α-cristobalite SiO$_{2}$(101) surface with 4.9 single silanol groups per nm², C atom (in C5H13OSi; bonded to 3 H and C; one of 2 alike) of the adsorbed product of the step O-SiMe2(NMe2)* + iPrOH → O-SiMe2(OiPr)* + HNMe2 (earlier: SiMe2(NMe2)2 binds at O-H and loses NMe2 as HNMe2), θ = 0.61 nm⁻² | HSE06 ΔSCF on r²SCAN+rVV10 geometries (remark: not checked against measurements; the product may have lower forms) | core-level C 1s binding-energy shift (relative to C bonded to 3 H and C in gaseous iPrOH): -0.03 eV
bare Ru(0001), C atom (in CH3Zn; bonded to 3 H and Zn) of reacted ZnMe2 (split into CH3Zn (on Ru) and CH3 (on Ru)), coverage 0.99 per nm² | PBEsol ΔSCF on r²SCAN+rVV10 geometries (remark: not checked against measurements; other products may be lower; a charge-transfer final state, so the main line may lie higher) | core-level C 1s binding-energy shift (relative to C bonded to 3 H and Zn in gaseous ZnMe2, after adding the adsorbate-free surface's work function): -1.60 eV